{"compound": "BaSr3S4", "space_group": "P4/mmm", "system": "(110) surface, ending in BaSr3S4 over BaSr3S4, from the bulk band edges", "method": "r2SCAN+rVV10", "electron affinity [eV]": 2.1}
{"compound": "C8H10BaN2O7", "space_group": "C2/c", "system": "(1 1 0) facet, terminated by H over BaHO, from the bulk band edges", "method": "r2SCAN+rVV10", "electron affinity [eV]": 1.4}
{"compound": "thiospinel CoRh2S4", "space_group": "Fd-3m", "system": "(110) surface, ending in CoRhS2 over S, from the bulk band edges", "method": "r2SCAN", "electron affinity [eV]": 5.2}
{"compound": "SrAg2MnV2O8", "space_group": "C2/c", "system": "(110) surface, ending in O (out of AgVO2) over O, AgO, V, AgVO (out of AgVO2) and O, from the bulk band edges", "method": "r2SCAN+U", "electron affinity [eV]": 4.6}
{"compound": "RbIO3", "space_group": "R3m", "system": "(11-20) facet, terminated by O over RbIO, from the bulk band edges", "method": "r2SCAN", "electron affinity [eV]": 2.9}
{"compound": "BaV2O6", "space_group": "C2/m", "system": "(20-1) surface, ending in O over V, from the bulk band edges", "method": "HSE06", "electron affinity [eV]": 4.8}
{"compound": "CaB3O6H", "space_group": "Pna2_1", "system": "(1 0 0) facet, terminated by O over H, from the bulk band edges", "method": "r2SCAN", "electron affinity [eV]": 1.1}
{"compound": "K4RuN6O12", "space_group": "R-3", "system": "(10-14) facet, terminated by O over O, K (out of KN), N (out of KN), O and K, from the bulk band edges", "method": "r2SCAN", "electron affinity [eV]": 3.1}
{"compound": "Na2MgSn", "space_group": "P63/mmc", "system": "(10-10) surface, ending in half a plane of Mg over Na2Sn, from the bulk band edges", "method": "HSE06", "electron affinity [eV]": 2.6}
{"compound": "AuCrS2", "space_group": "R-3m", "system": "(10-11) surface, ending in half a plane of Cr over S, from the bulk band edges", "method": "HSE06", "electron affinity [eV]": 2.8}
{"compound": "Sn2Zn2SbAs3", "space_group": "C2", "system": "(1 0 0) facet, terminated by half a layer of As over ZnSn, from the bulk band edges", "method": "HSE06", "electron affinity [eV]": 4.5}
{"compound": "CrMnGeO6", "space_group": "P4_2nm", "system": "(1 0 1) facet, terminated by O over Ge, O, O and Mn, from the bulk band edges", "method": "r2SCAN+U", "electron affinity [eV]": 7.0}
{"compound": "phenakite-type BeLi2F4", "system": "(11-20) facet, terminated by half a layer of F over 2 F and Li2Be, from the bulk band edges", "method": "HSE06", "electron affinity [eV]": 0.9}
{"compound": "C9H7AgBF4N7", "space_group": "P2_1/m", "system": "(0 0 1) facet, terminated by 2 F over B, from the bulk band edges", "method": "HSE06", "electron affinity [eV]": 4.0}
{"compound": "Bi4Au3La3", "space_group": "I-43d", "system": "(1 1 0) facet, terminated by 2 Bi over LaAu, from the bulk band edges", "method": "r2SCAN+rVV10", "electron affinity [eV]": 4.2}
{"compound": "BeZnSi2P4", "space_group": "I-4", "system": "(101) surface, ending in half a plane of Zn over P, from the bulk band edges", "method": "r2SCAN", "electron affinity [eV]": 4.0}
{"compound": "BaPtTeO6", "space_group": "P312", "system": "(11-22) surface, ending in O over 2 O, from the bulk band edges", "method": "HSE06", "electron affinity [eV]": 3.1}
{"compound": "CrCa2N3", "space_group": "P-1", "system": "(0 1 0) facet, terminated by Ca over N, from the bulk band edges", "method": "HSE06", "remark": "The ionisation energy lies outside the usual range, so it may be wrong", "electron affinity [eV]": 0.1}
{"compound": "Zr4Sr3BaO12", "space_group": "Pm", "system": "(0 1 0) facet, terminated by O over O and 2 Zr, from the bulk band edges", "method": "HSE06", "electron affinity [eV]": 1.3}
{"compound": "Zn4OS3", "space_group": "P-43m", "system": "(1 0 0) facet, terminated by half a layer of Zn over 2 S, from the bulk band edges", "method": "r2SCAN", "electron affinity [eV]": 4.2}
{"compound": "VB2O4", "space_group": "C2/c", "system": "(0 1 0) facet, terminated by VO2 over 2 B, from the bulk band edges", "method": "r2SCAN+U", "electron affinity [eV]": 1.0}
{"compound": "TaTiBiO6", "space_group": "P-31c", "system": "(0001) facet, terminated by half a layer of Bi over 3 O, from the bulk band edges", "method": "HSE06", "electron affinity [eV]": 2.3}
{"compound": "Hf2BaO5", "space_group": "C2/m", "system": "(1 0 0) facet, terminated by O over HfO, from the bulk band edges", "method": "r2SCAN", "electron affinity [eV]": 1.4}
{"compound": "Nd2(C2O4)3·6H2O", "space_group": "P-1", "system": "(1 -1 0) facet, terminated by H over half a layer of O2H2, H, H, half a layer of O, H, half a layer of O, NdOH (out of NdO2H2), O and CO2, from the bulk band edges", "method": "HSE06", "remark": "4f levels left out", "electron affinity [eV]": 1.9}